{"compound": "amorphous multicomponent oxide with In, Ga and Zn cations in a mole ratio of 3:2:1", "system": "O atom (bonded to 1 In and 2 Ga at 1.89 to 2.18 Å), melt-quench model no. 6, without defects", "method": "r²SCAN with semicore states", "remark": "such values missed their lab check; a learned potential made the glass", "C_Q(¹⁷O) [MHz]": 4.38}
{"compound": "InGaZnO4 (amorphous)", "system": "O atom (bonded to 2 In, 1 Ga and 1 Zn; 2.82 Å from the defect) at an O vacancy with one H 2.7 Å away (charge -1; as H on metal; the missing O was bonded to 1 In and 2 Zn; the metals nearest to the vacant site are Zn at 1.2 Å, Zn at 1.8 Å, In at 2.3 Å, Ga at 2.9 Å and Ga at 2.9 Å)", "method": "LAK on r²SCAN geometries", "remark": "such values missed their lab check; a learned potential made the glass; metals trap two of the electrons, and in HSE06 such forms are almost never as stable as charge +1", "C_Q(¹⁷O) [MHz]": -1.70}
{"compound": "amorphous multicomponent oxide with In, Ga and Zn cations in a mole ratio of 4:1:1", "system": "O atom (bonded to 3 In and 1 Ga; 3.72 Å from the defect) at interstitial H (charge -1; as a hydroxyl; nearest metals In at 2.6 Å, In at 2.7 Å, In at 2.8 Å, Zn at 3.2 Å and In at 3.2 Å)", "method": "DFT-r2SCAN", "remark": "such values missed their lab check; a learned potential made the glass; it may ionize in a larger cell; metals trap two of the electrons, and in HSE06 such forms are almost never as stable as charge +1", "C_Q(¹⁷O) [MHz]": 1.93, "EFG asymmetry parameter η": 0.73}
{"compound": "amorphous gallium-zinc oxide (2:1 Ga:Zn)", "system": "O atom (bonded to 2 Ga and 1 Zn; 3.63 Å from the defect) at interstitial H (charge +1; as a hydroxyl; nearest metals Ga at 2.4 Å, Ga at 2.4 Å, Ga at 2.6 Å, Ga at 2.9 Å and Ga at 2.9 Å)", "method": "HSE06 on r²SCAN geometries", "remark": "such values missed their lab check; a learned potential made the glass; includes a lasting rearrangement of the glass", "C_Q(¹⁷O) [MHz]": 6.33}